- a-WO3 with 4.1 OH/nm² (W native oxide model), reaction MoCl5 → MoCl4* + Cl* at a full inhibitor layer of (dimethylamino)trimethylsilane (bound by SiMe3(NMe2) + H* → SiC3H9* + C2H7N; 2.7 per nm²), 1.46 nm² cell: HSE06-D3(BJ)//r2SCAN+rVV10 (remark: not checked against measurements; a higher saddle may lie on the way; an unconfirmed saddle; one patch of a glass that a learned potential made) ETS relative to the separated reactants 0.40 eV, activation energy from the adsorbed state 1.03 eV, transition-state energy difference between the inhibited and uninhibited surfaces (inhibited − uninhibited, each at its best site) 1.34 eV
- amorphous mixed oxide of indium, gallium and zinc in the atomic proportions 4:1:1, In atom (bonded to 5 O; 2.50 Å from the defect) at interstitial H (charge +1; as a hydroxyl; nearest metals In at 2.5 Å, In at 2.6 Å, In at 2.8 Å, Ga at 3.1 Å and In at 3.1 Å): r²SCAN (remark: such values missed their lab check, which had only other elements; a learned potential made the glass) ¹¹⁵In C_Q 82 MHz, ηQ 0.10
- bare Mo(110), reaction MoO2Cl2 → MoO2Cl* + Cl* at a full inhibitor layer of ethanethiol (bound by EtSH → C2H5S* + ½ H2; 5.9 per nm²), 1.54 nm² cell, gas at 10 Pa: transition-state theory on optB88-vdW//r2SCAN+rVV10 (remark: not checked against measurements; from a constrained structure, not a true saddle; the adsorbed precursor is ionized, so this holds only at about one per cell; the top may be a constrained point on the way into the layer; with estimated vibrations) decadic logarithm of the rate coefficient in s⁻¹ for reaction out of the adsorbed state at 400 °C 2.9
- amorphous form of InGaZnO4, O atom (bonded to 1 In, 1 Ga and 1 Zn; 3.14 Å from the defect) at an O vacancy holding one H (charge -1; as H on metal; the missing O was bonded to 1 In, 1 Ga and 1 Zn; nearest metals Zn at 2.0 Å, In at 2.1 Å, Ga at 2.2 Å, Ga at 2.6 Å and Ga at 2.9 Å): HSE06 on r2SCAN geometries (remark: such values missed their lab check; a learned potential made the glass; it may ionize in a larger cell; metals trap two of the electrons, and in HSE06 such forms are almost never as stable as charge +1) ¹⁷O QCC (C_Q) 4.95 MHz
- Si(100)-(2×1), with one H on each dimer atom, reaction Ru(chd)(CO)3 → Ru(chd)(CO)2* + CO (Ru(chd)(CO)3 = tricarbonyl(1,3-cyclohexadiene)ruthenium), 1.18 nm² cell: ωB97M-V//r2SCAN+rVV10 (remark: r2SCAN+rVV10 missed its lab check on barriers) activation energy from the adsorbed state 1.50 eV, ETS relative to the separated reactants 0.93 eV
- chlorine substituting for oxygen in amorphous indium gallium oxide with In:Ga = 1:1, at an O site originally bonded to Ga at 2.02 Å, In at 2.09 Å, In at 2.17 Å, In at 2.33 Å, Fermi level at the conduction band minimum, against ½Cl2 and ½O2: HISS (remark: a learned potential made the glass; not checked against measurements; one site in one model) formation energy in charge state +1 2.92 eV
- Ru2Al3 with an amorphous structure, melt-quenched: PBEsol (remark: a learned potential made the glass) volumetric mass density 6.59 g/cm³, volume change from the I4/mmm crystal with as many atoms (uncertain by 0.5 points or more) 5.8 %
- bare Ru(0001), reaction HfCp(NMe2)3 → C11H22HfN3* + H* (by C-H scission; HfCp(NMe2)3 = (cyclopentadienyl)tris(dimethylamido)hafnium) at a full inhibitor layer of C6H6 (bound by C6H6 → C6H6*; 2.5 per nm²), 1.57 nm² cell: rev-vdW-DF2//r2SCAN+rVV10 (remark: not checked against measurements; includes a rearrangement of the surface; the inhibitors move aside, over an unknown barrier) reaction energy to the adsorbed products, relative to the separated reactants 0.36 eV
- layer of atomically adsorbed iodine on the Si termination of ZrSi2(021) (axis convention c < a < b), 0.92 nm² cell: harmonic free energies on optB88-vdW//rev-vdW-DF2 (remark: not checked against measurements; rough, and ignores reactions; a lower bound, as no denser layer was counted) equilibrium adsorbate coverage at 200 °C, p(I2) = 10 Pa 6.6 per nm², equilibrium adsorbate coverage at 300 °C, p(I2) = 10 Pa 6.6 per nm², equilibrium adsorbate coverage at 400 °C, p(I2) = 10 Pa 6.6 per nm²
- SiClF3(ads) on the mixed Si–Ti termination of C54-TiSi2(131) (unit cell edges a < b < c): RPBE//rev-vdW-DF2 (remark: the same calculation in rev-vdW-DF2 missed its lab check) adsorption energy, with more negative values meaning stronger binding -0.03 eV, ΔEf [HF(g)/SiH4(g)/HCl(g)/H2(g) reference] -4.19 eV
- low quartz (silicon dioxide), substitutional S on the O site next to a vacancy on the O sublattice, in the lowest form on its migration path: r²SCAN (remark: a rival form or path lies close; not checked against measurements) relaxation volume in charge state 0 9.9 Å^3
- Nb2AlC MAX phase in P63/mmc, No. 194: r²SCAN (remark: not checked against measurements) square of the intraband plasma energy along the a axis 31.0 eV², ħ²ω_p² (Drude, E ∥ c) 6.09 eV²